Calculated properties

We ran MACE-MPA-0 (machine-learned potential) on Al<sub>4</sub>InP<sub>4</sub>As [R3m] (+1% uniaxial strain along [1-100]) and found that its cell volume per atom is 22 Å³/atom.

We ran PET-OMat-S (machine-learned potential) on SnInPd [Ima2] and found that its K<sub>0</sub> is 73 GPa.

We ran optPBE-vdW on Sr3Al2O6 [I4/mmm] and found that its harmonic mean of the directional hole effective masses is 1.118 m_0.

We ran DFT-PBEsol on ZnGeO<sub>3</sub> [R-3c] and found that its calculated direct gap E<sub>g</sub>,dir is 1.286 eV.

We ran DFT-PBEsol on Cd₄SbAsCl₂ [I-4] and found that its cell volume per atom is 30 Å³/atom.

When CuRh<sub>5</sub> [P4/mmm] (at 16 GPa) is calculated with HISS, the minimum optical phonon frequency ω<sub>min</sub> at the Γ point (imaginary modes negative) is 102.6 cm^-1.

We ran DFT-PBEsol on Cu<sub>4</sub>TiAgPt<sub>4</sub> [Pmmm] (-1.5% biaxial strain in the (100) plane) and found that its cell volume per atom is 14 Å³/atom.

When 2H-Ag is calculated with DFT (LDA) (remark: without LO-TO splitting), the top zone-centre optical mode is 196 cm^-1.

We ran OFR2 on Al<sub>3</sub>AuY<sub>3</sub>Ge<sub>2</sub> [P-62m] and found that its cell volume per atom is 20 Å³/atom.

We ran AM05 on InAg<sub>5</sub>Sr [I-4m2] and found that its density of states within about 0.2 eV of the Fermi energy is 0.366 states/eV per atom.

We ran r²SCAN+SOC on VZrHf<sub>2</sub>N<sub>4</sub> [Pmm2] and found that its density of states within about 0.2 eV of the Fermi energy is 0.448 states/eV per atom.

When Sc2SeS2 [Pm] is calculated with r²SCAN+D3(BJ)-ATM, the heat of formation is -2.1 eV atom⁻¹.

We ran DFT (r2SCAN) on CsCuSe [Cmcm] (-2.4% uniaxial strain along [100]) (remark: without LO-TO splitting) and found that its top zone-centre optical mode is 331 cm^-1.

We ran DFT (r2SCAN) on AuGeBi [P3m1] and found that its cell volume per atom is 24 Å³/atom.

We ran DFT (r2SCAN) on Au<sub>2</sub>Cs<sub>3</sub>Br [P4/mmm] and found that its cell volume per atom is 40 Å³/atom.

In experiments on Al2S3 (α, P61), the band gap is 4.1 eV (300 K). We ran hybrid DFT (HSE06) on Al<sub>2</sub>S<sub>3</sub> [Pbcn] and found that its calculated direct gap E<sub>g</sub>,dir is 3.850 eV.